Simulation summary

CsNaNpCl6 (P-31c) by r2SCAN+rVV10 shifted to the HSE06 gap → n_∞ 1.60, ion-clamped dielectric constant 2.57, 589 nm refractive index 1.62, static electronic birefringence 0.001, 589 nm birefringence 0.001, Abbe number 38
HgC3NH4Br2 (#2) by r2SCAN+rVV10 shifted to the HSE06 gap → n_∞ 1.92, ion-clamped dielectric constant 3.67, 589 nm refractive index 1.97, static electronic birefringence 0.261, 589 nm birefringence 0.292, Abbe number 21
Ca3LiO6Os (#167) by r2SCAN shifted to the HSE06 gap → n_∞ 2.11, ion-clamped dielectric constant 4.44, 589 nm refractive index 2.24, static electronic birefringence 0.039, 589 nm birefringence 0.076, threshold energy for direct absorption of 1 per micrometer 2.71 eV
CaNiO3 (#186) by r2SCAN+U shifted to the HSE06 gap → n_∞ 2.41, ion-clamped dielectric constant 5.80, 589 nm refractive index 2.59, static electronic birefringence 0.267, 589 nm birefringence 0.315, Abbe number 9.4